| formula | space group | system | method | remark | weakest principal silicon-29 hyperfine coupling [MHz] | ²⁹Si hyperfine parameter A2 (principal values ordered by magnitude) [MHz] | ²⁹Si principal hyperfine coupling constant of largest magnitude [MHz] |
|---|---|---|---|---|---|---|---|
| diamond cubic Si | Fd-3m | Au on Si's site next to interstitial H, charge +1, spin 1/2, about C1 symmetry, nucleus: Si with 4 Si at 2.35 to 2.36 Å, 3.8 Å from the atom with the most spin | DFT-HSE06 | the isotropic part lacks core polarization | -12.4 | -12.9 | -26.7 |
| alpha-quartz silica | - | native Si interstitial, charge +3, spin 1/2, about C1 symmetry, nucleus: Si with 4 O at 1.58 to 1.79 Å, part of the defect, 3.64 Å from the atom with the most spin | DFT-HSE06 | this charge is never the stable one; the isotropic part lacks core polarization | -7.25 | -7.93 | -11.1 |
| β-silicon nitride | - | complex formed by a Si-on-N antisite and a H interstitial, charge +1, spin 1/2, on the N site with 3 Si at a mean 1.74 Å, about Cs symmetry, nucleus: Si with 4 N at 1.68 to 1.97 Å and 1 Si at 2.36 Å, 2.36 Å from the atom with the most spin | DFT-HSE06 | this charge is never the stable one; the isotropic part lacks core polarization | -19.3 | 22.3 | 22.4 |
| 4H-SiC | P63mc | B on C's site next to N on C's site, 4H polytype, charge +1, spin 1/2, on the hexagonal site of C and the quasi-cubic site of C, about C1 symmetry, nucleus: Si with 3 C at 1.87 to 1.91 Å and 1 B at 1.98 Å, 1.98 Å from the atom with the most spin | DFT-HSE06 | the isotropic part lacks core polarization | 11.3 | 13.4 | -22.9 |
| sinoite (disilicon dinitride oxide) | - | complex formed by F incorporated on the O sublattice and a N vacancy defect, charge -1, spin 1/2, about C1 symmetry, nucleus: Si with 1 F at 1.68 Å, 2 N at 1.82 Å and 1 Si at 2.51 Å, with the most spin | DFT-HSE06 | the isotropic part lacks core polarization | -226 | -236 | -318 |
| zinc-blende SiGe | F-43m | interstitial Fe, an ordered alloy, charge +1, spin 3/2, about C3v symmetry, nucleus: Si with 4 Ge at 2.40 Å, 4.65 Å from the atom with the most spin, mean of 3 alike | DFT-HSE06 | the isotropic part lacks core polarization | -2.70 | -2.78 | -3.92 |